PBEsol gives WGe$_{2}$ (space group I4/mmm) a density of states within about 0.2 eV of the Fermi level of 0.279 states/eV per atom and a mean Fermi velocity of 4.671 10⁵ m/s.
PBE+D3(BJ) gives a neutral hydrogen interstitial (H$_{i}$) in cubic SrCl$_{2}$ (Sr-rich environment, 24 atoms per supercell) (remark: doubtful: it includes the strain energy of another functional's geometry) a formation energy of 2.2 eV.
PBEsol gives a neutral Se vacancy in Zn3S2Se (space group R3m) (24-atom cell, from the pure elements) a formation energy of 3.3 eV.
PBEsol gives indium substituting for tin (In$_{Sn}$) (site 3 of 3) in ordered Sn$_{0.25}$Si$_{0.25}$Ge$_{0.5}$ (space group P3m1) (1 in every 9 substituted) a substitution energy of 0.3 eV.